At the r2SCAN level, MnIr3 in Pm-3m shows an average linear coefficient of thermal expansion (CTE) at 1000 K of 9.0 10⁻⁶/K and an average linear coefficient of thermal expansion (CTE) at 1300 K of 9.1 10⁻⁶/K. According to r2SCAN, Cu3AsSeS3 in Cm has a Δa/a_0 in percent at a ΔV/V_0 of 1% of 0.33, an axial strain ε_b (%) at a volume strain of 1% of 0.35 and a percent c-axis strain at 1% volumetric strain of 0.33. At the HSE06 level, Ba7Bi4O in C2/m shows an electronic part of the relative permittivity (ε_el) of 7.44, a RI of 2.73, a birefringence δ of 0.095, a reflectivity below the band gap of 0.215 and an electronic polarizability of 85.4 Å³ per formula unit. According to r2SCAN, CdSbS2Cl in Pnma (at 300 K) has a 50% thermal conductivity accumulation frequency at 100 nm grain size of 39 cm-1 and a 90% thermal conductivity accumulation frequency at 100 nm grain size of 154 cm-1. According to r2SCAN+SOC, holes in Nd3InC in Pm-3m (remark: The undoped crystal's own electrons and holes change the coefficient by 10 μV/K or more up to 10²¹ per cm³ at 300 K, up to 10²¹ at 600 K and up to 10²¹ at 900 K, and the second set's often at heavier doping and lower temperature too. Those values hang on the overlap, and on giving electrons and holes the same relaxation time. r2SCAN can close a real gap. In the DFT code and without spin-orbit coupling, HSE06 gives these bands no gap) has a Seebeck coefficient S at T = 600 K and doping concentration 1e+18 cm⁻³ of 25 μV/K, a Seebeck coefficient S at T = 600 K and doping concentration 1e+19 cm⁻³ of 26 μV/K, a Seebeck coefficient S at T = 600 K and doping concentration 1e+20 cm⁻³ of 31 μV/K and a Seebeck coefficient S at T = 600 K and doping concentration 1e+21 cm⁻³ of 65 μV/K. According to r2SCAN, triclinic Sr2V2O7 has an electronic part of the relative permittivity (ε_el) of 3.42, an ionic contribution to the dielectric constant of 7.12, a RI of 1.85, a birefringence δ of 0.051, a reflectivity below the band gap of 0.089 and an electronic polarizability of 17.1 Å³ per formula unit. At the r2SCAN+rVV10 level, CaLaAgTe3 in P2_1/m shows an rms displacement of Ag along the a axis at 298 K of 0.152 angstrom, a b-axis RMS displacement of Ag at 298 K of 0.129 angstrom, an rms displacement of Ag along c at 298 K of 0.125 angstrom, an rms displacement of Ca along the a axis at 298 K of 0.106 angstrom, a b-axis RMS displacement of Ca at 298 K of 0.105 angstrom and an rms displacement of Ca along c at 298 K of 0.117 angstrom. According to r2SCAN+rVV10, K4CdAs2 in R-3m (at 300 K) has a lattice contribution to the thermal conductivity of 1.2 W/(m K), a κ_lat without phonon-isotope scattering of 1.2 W/(m K), a lattice thermal conductivity at a grain size of 100 nm of 0.95 W/(m K), a lattice heat diffusivity of 1.2 mm²/s, a volumetric specific heat at constant volume of 1.07 MJ/(m³ K) and a heat-capacity-weighted anharmonic linewidth-to-frequency ratio in percent of 3.6. According to r2SCAN+rVV10 and r2SCAN, wurtzite MgSe in P6_3mc has a longitudinal e_max of 0.48 C/m², a largest longitudinal piezoelectric modulus d of 11.1 pC/N, a maximum shear piezoelectric charge constant of 14.8 pC/N, a magnitude of the hydrostatic piezoelectric strain constant of 0.7 pC/N, a largest longitudinal open-circuit electric field per unit uniaxial stress of 159 mV m/N and a maximum piezoelectric coupling k² for the thickness mode of 4.6 %. According to r2SCAN+U and HSE06, FeIn(BO3)2 in R-3 has a static dielectric constant of 11. According to r2SCAN, CaAlGeF in P4/nmm has a one-dimensional rms displacement of Ca atoms at 0 K of 0.054 angstrom, a one-dimensional rms displacement of Al atoms at 0 K of 0.053 angstrom, a one-dimensional rms displacement of Ge atoms at 0 K of 0.043 angstrom and a one-dimensional rms displacement of F atoms at 0 K of 0.063 angstrom. According to r2SCAN+U, MgMnInO4 in P4_122 has a one-dimensional rms displacement of Mg atoms at 0 K of 0.050 angstrom, a one-dimensional rms displacement of Mn atoms at 0 K of 0.037 angstrom, a one-dimensional rms displacement of In atoms at 0 K of 0.034 angstrom and a one-dimensional rms displacement of O atoms at 0 K of 0.054 angstrom.